Simulation summary

| Formula | Symmetry | Case | experiment | Functional | Result |
|---|---|---|---|---|---|
| Sc5Ni2Bi | I4/mcm | neutral native Sc interstitial (Sc_i), 32-atom cell | - | MS0 | density of states within about 0.4 eV of the Fermi level 0.952 states/eV per atom |
| Sn3Si5Ge8 | R3m | substitutional P on the Ge site (P_Ge) (site 4 of 8), 4.17% P | - | r2SCAN meta-GGA | density of states within about 0.4 eV of the Fermi level 0.136 states/eV per atom |
| Tl2Fe3S4 | C2/m | neutral Fe vacancy defect (Vac_Fe) (site 1 of 2), 36-atom cell | - | HSE06 hybrid DFT | density of states within about 0.4 eV of the Fermi level 0.072 states/eV per atom; spin polarisation near the Fermi level -11.43 %; net spin moment of the cell 45.94 μB; largest spin moment on one atom 3.598 μB |
| SrNiSi2 | R3m | - | - | r2SCAN+SOC | density of states within about 0.4 eV of the Fermi level 0.319 states/eV per atom |
| BaZn2 | Imma | - | - | HSE06 hybrid DFT | density of states within about 0.4 eV of the Fermi level 0.581 states/eV per atom |
| HfTa4Nb2C7 | P-1 | - | - | MGGAC | density of states within about 0.4 eV of the Fermi level 0.281 states/eV per atom |
| Ti2Sn3Se10 | P-1 | substitutional Ge on the Sn site (Ge_Sn) (site 2 of 2), 1 in 6 | - | DFT-LDA | density of states within about 0.4 eV of the Fermi level 0.441 states/eV per atom |
| Si7C4Ge3 | P1 | substitutional P on the C site (P_C) (site 1 of 4), 1 in 8 | - | GFN1-xTB (tight binding) | density of states within about 0.4 eV of the Fermi level 0.194 states/eV per atom |
| Mg3La3Au2In | P31m | Zn substituting for Mg, 1 in 9 | - | r2SCAN+SOC | density of states within about 0.4 eV of the Fermi level 0.670 states/eV per atom |
| Li3BaNb4O12 | Im-3 | neutral C interstitial, 40-atom cell | - | rMS-RPBEl | density of states within about 0.4 eV of the Fermi level 0.122 states/eV per atom |
| TaNbN2 | P-3m1 | - | - | r2SCAN meta-GGA | density of states within about 0.4 eV of the Fermi level 0.277 states/eV per atom |
| Au2Al | Pnma | - | - | HSEsol | density of states within about 0.4 eV of the Fermi level 0.193 states/eV per atom |
| HfZrCS | P-6m2 | substitutional P on the S site (P_S) (next to 6 Hf), 1 in 8 | - | HSE06 hybrid DFT | density of states within about 0.4 eV of the Fermi level 0.157 states/eV per atom |
| HfPtGa | P-62c | - | - | DFT-LDA | density of states within about 0.4 eV of the Fermi level 0.359 states/eV per atom |
| TaRuPd2 | P4/mmm | Mn substituting for Ru, 1 in 8 | - | HSE03 | density of states within about 0.4 eV of the Fermi level 0.398 states/eV per atom; spin polarisation near the Fermi level -20.17 %; net spin moment of the cell 5.552 μB; largest spin moment on one atom 4.232 μB |
| LaAg4 | Cmcm | - | - | DFT (PBEsol) | density of states within about 0.4 eV of the Fermi level 0.582 states/eV per atom |
| YHfGe | P4/nmm | - | - | HSE06 hybrid DFT | density of states within about 0.4 eV of the Fermi level 0.561 states/eV per atom |
| Y2Sc4As3Te3 | P-1 | - | - | r2SCAN meta-GGA | density of states within about 0.4 eV of the Fermi level 0.445 states/eV per atom; energy of mixing from Sc2AsTe and Y2AsTe in the R-3m structure 15.21 meV/atom |
| tetragonal SRO | I4/mcm | - | SrRuO3 (perovskite, Pnma): ordered moment = 1.4 μB (for Ru, neutron diffraction) | vdW-DF | density of states within about 0.4 eV of the Fermi level 0.529 states/eV per atom; spin polarisation near the Fermi level -20.31 %; largest spin moment on one atom 1.179 μB |
| L12 TiCo3 | - | substitutional Ge on the Ti site (Ge_Ti), 12.5% Ge | - | DFT (PBEsol) | density of states within about 0.4 eV of the Fermi level 1.370 states/eV per atom; spin polarisation near the Fermi level -12.96 %; net spin moment of the cell 5.043 μB; largest spin moment on one atom 0.273 μB |
| NiCu8 | I4/mmm | substitutional Li on the Cu site (Li_Cu) (next to 10 Cu and 2 Ni), 1 in 24 | - | DFT (PBEsol) | density of states within about 0.4 eV of the Fermi level 0.372 states/eV per atom |
| β-tungsten | - | substitutional Mo impurity (Mo_W) (12-fold site), 1 in 32 | - | r2SCAN meta-GGA | density of states within about 0.4 eV of the Fermi level 0.381 states/eV per atom |
| BaAu2Ga2 | I4/mmm | neutral Ga-on-Au antisite (Ga_Au), 25-atom cell | - | r2SCAN+SOC | density of states within about 0.4 eV of the Fermi level 0.453 states/eV per atom |
| Nb4VC2N3 | P3m1 | substitutional Fe on the vanadium site (Fe_V), 1 in 4 | - | r2SCAN meta-GGA | density of states within about 0.4 eV of the Fermi level 0.374 states/eV per atom |